Simulation summary

* YNi4Sb2 in I4/mcm: r2SCAN shear modulus 36 GPa, Young's modulus 99 GPa
* Ca4P2S in Cmmm, no. 65: r2SCAN net magnetic moment 0.00 μB/atom
* GaPbLiF6 in P-31c, no. 163: PBE0 calculated least direct gap 7.44 eV, density 5.33 g/cm³
* Sn2ZrO4 in P21/c, no. 14: HSE06 volume 17.4 Å³/atom
* Bi3Au5ReSb3As6(20-21) in P-3, no. 147: r2SCAN surface energy 0.45 J/m2
* Sn7Cs24As2Te23 in P1, no. 1: HSEsol calculated band gap with spin-orbit coupling 0.65 eV
* Cs3Pb4CuF12 in I-42m: HSE06 volume 23.6 Å³/atom
* Mo3NbB5 in Cmcm, no. 63: r2SCAN calculated band gap 0.00 eV